Simulation summary

r²SCAN run on CaO2Sr [I41/amd] finished: density = 4.27 g/cm³, energy above competing phases = 35 meV/atom, cohesive energy = 5.45 eV/atom